Calculated properties

Calculations on a Ru substitutional on Hf (Ru$_{\mathrm{Hf}}$) in m-hafnium oxide (spin magnetic moments of 2 and 3 μB in charge states +2 and +1, respectively) with HSE06 + one-dimensional multiphonon theory (remark: a lower electronic state was found; the host also self-traps holes; such values missed their lab check badly, and real capture can be far faster) yield a hole capture cross section by direct multiphonon emission at 300 K for the defect in charge state +1 of 1e-20 cm², a hole capture cross section by direct multiphonon emission at 150 K for the defect in charge state +1 of 6.8e-23 cm², a hole capture cross section by direct multiphonon emission at 450 K for the defect in charge state +1 of 9.3e-20 cm², a direct multiphonon hole capture coefficient at 300 K for the defect in charge state +1 of 6.7e-14 cm³/s and an activation energy of the hole capture cross section near 300 K for charge state +1 of 0.16 eV.